Simulation summary

crystal & space group & method & result & lab value \\
\hline
chalcopyrite AgGaSe$_{2}$ & - & r²SCAN & calculated band gap 0.84 eV & band gap 1.83 eV (chalcopyrite, 300 K) \\
CaMgB4 & P6/mmm & r²SCAN & formation energy -0.18 eV atom⁻¹ & - \\